Simulation summary

MgO (space group Fm-3m), vacancy of Mg, charge 0, spin 1, about D4h symmetry, nucleus: Mg with 6 O at 2.01 to 2.23 Å, 2.23 Å from the atom with the most spin, mean of 2 alike by PBEsol on HSE06 geometries (remark: HSE06, which gave the structure, may spread the hole too far) -> ²⁵Mg quadrupolar coupling constant CQ 2.89 MHz, Voronoi atomic spin population ρ 0.006 electrons